Calculated properties

With r2SCAN+rVV10//rev-vdW-DF2, we obtain for AlCl2I adsorbed on Al/Cu-terminated η2-CuAl(001) (axes b < c < a) (remark: the same calculation in rev-vdW-DF2 missed its lab check on binding energies) a harmonic free energy of adsorption at 10 Pa and 200 °C of -1.06 eV, a harmonic free energy of adsorption at 10 Pa and 300 °C of -0.79 eV and a harmonic free energy of adsorption at 10 Pa and 400 °C of -0.52 eV.
With r2SCAN+rVV10, we obtain for a vacuum-separated Hf₀.₅Zr₀.₅O₂ (011) slab containing 12 cation planes and constructed from the non-centrosymmetric orthorhombic structure (space group Pca2_1) (polar c axis, layer-by-layer Hf/Zr ordering, no adsorbates) (remark: not checked against measurements; it may have no barrier to the lower form; only metastable) an interlayer separation Δz between cation planes 7 and 8 (plane 1 at the positive polar surface) of 1.791 Å, an interlayer separation Δz between cation planes 8 and 9 (plane 1 at the positive polar surface) of 1.836 Å, an interlayer separation Δz between cation planes 9 and 10 (plane 1 at the positive polar surface) of 1.716 Å, an interlayer separation Δz between cation planes 10 and 11 (plane 1 at the positive polar surface) of 1.957 Å and an interlayer separation Δz between cation planes 11 and 12 (plane 1 at the positive polar surface) of 1.506 Å.
Calculations on an O atom (bonded to 3 Ga; 2.48 Å from the defect) at interstitial H (charge -1; as H on metal; nearest metals Ga at 1.6 Å, Zn at 2.1 Å, Ga at 2.3 Å, Ga at 2.9 Å and Ga at 3.1 Å) in amorphous gallium-zinc oxide (2:1 Ga:Zn) with DFT (r2SCAN) (remark: not checked against measurements; a learned potential made the glass; usually not the lowest form at this charge; includes a lasting rearrangement of the glass; without the cell's charged background, about 0.2 eV higher per unit of positive charge; with the core hole its sign may differ) yield an initial-state ΔBE(O 1s) vs. the O mean in the defect-free film of -0.25 eV and an initial-state contribution to the O 1s binding energy shift, referenced to the same atom with no defect present of -0.25 eV.
With r2SCAN-D4//ωB97X-D3(BJ), we obtain for gaseous Sc(NHMe)3 (name: tris(methylamido)scandium) (remark: not checked against measurements; the ion is at best metastable) an adiabatic electron affinity Eea of 0.20 eV and a vertical electron detachment energy of the anion of 0.48 eV.
With harmonic transition-state theory on optB88-vdW//rev-vdW-DF2, we obtain for the reaction Ti(C2H5)CpCl2* → TiCpCl2* + C2H5* on Al-terminated Al3Ti(110) (remark: the same calculation in rev-vdW-DF2 missed its lab check on barriers; no saddle was found on the path) a log₁₀(k_−1/s⁻¹), reverse step, per site with θ = 1 for each reacting adsorbate, T = 300 °C of 4.3.
With r2SCAN+rVV10, we obtain for a surface Ti atom (bonded to 5 O, and to F of the adsorbate; 1.3 Å below the adsorbate-free surface's top heavy atom; one of 2 alike) beside reacted F2 (split into 2 × F (on Ti)) on hydroxylated anatase TiO2(001), with 4.7 terminal OH per nm² (coverage 0.78 per nm²) (remark: the real surface's full reconstruction is left out; other products may be lower) a shortest Ti–O bond of 1.77 Å, a Ti-O bond length (max) of 2.20 Å and a Ti(surface)-F(adsorbate) bond distance of 1.77 Å.
With RPBE//rev-vdW-DF2, we obtain for loss of one Cl atom from adsorbed Al(CH₃)₃Cl to the surface, forming Al(CH₃)₃* and Cl*, on Al-terminated Ni₂Al₃(101̄1) (remark: the saddle has no imaginary mode on a rigid slab; an earlier saddle may be higher) an ETS − EIS, with the adsorbed reactant as initial state of 0.47 eV.
Calculations on a Hg_{Mg} center in periclase (magnesia) (overall spin moment 0 μB when the defect charge is 0, 1 μB when it is -1) with DFT (r2SCAN) (remark: this method missed its lab check) yield an acceptor ionization energy (0/-) of 4.80 eV and an Ec − ε(0/-) of 0.89 eV.